Simulation summary

r²SCAN run on ZrTiO4 (I41/amd), no spin finished: average volume per atom = 12.3 Å^3/atom
r²SCAN run on Mn2RhGa (Pmmn, orthorhombic) finished: average volume per atom = 14.2 Å^3/atom